Calculated properties

Calculations on the reaction Ru(chd)(CO)3 → Ru(chd)(CO)2* + CO (Ru(chd)(CO)3 = tricarbonyl(1,3-cyclohexadiene)ruthenium) at a full inhibitor layer of (dimethylamino)trimethylsilane (bound by SiMe3(NMe2) + H* → SiC3H9* + C2H7N; 2.8 per nm²) on non-crystalline SiO₂ with 4.1 surface OH groups per square nanometer (1.45 nm² periodic slab, gas held at 10 Pa) with transition-state theory on rev-vdW-DF2//r²SCAN+rVV10 (remark: not checked against measurements; from a constrained structure, not a true saddle; one patch of a glass that a learned potential made; the slab has a lower form; with estimated vibrations) yield an activation energy of the reaction from the adsorbed state, from the local Arrhenius slope at 250 °C of 2.22 eV, a log10 k_fwd (k_fwd in s⁻¹, adsorbed reactant) at 250 °C of -7.5 and a log10 of the reaction probability per impingement at T = 250 °C of -22.3.
With transition-state theory on r²SCAN+rVV10, we obtain for the reaction O-H* + MoO2Cl2 → O-MoO2Cl* + HCl at a full inhibitor layer of (dimethylamino)trimethylsilane (bound by SiMe3(NMe2) + H* → SiC3H9* + C2H7N; 2.0 per nm²) on β-Si3N4(0001) with 6.0 OH and 6.0 NH per nm² (1.50 nm² cell, gas at 10 Pa) (remark: not checked against measurements; from a constrained structure, not a true saddle; the slab has a lower form; with estimated vibrations) an activation energy of the reaction from the adsorbed state, from the local Arrhenius slope at 400 °C of 1.08 eV, a lg(A/s⁻¹) for the forward reaction of the adsorbed reactant, T = 400 °C of 12.4, a log10 k_fwd (k_fwd in s⁻¹, adsorbed reactant) at 400 °C of 4.3 and a log10 of the reaction probability per impingement at T = 400 °C of -10.2.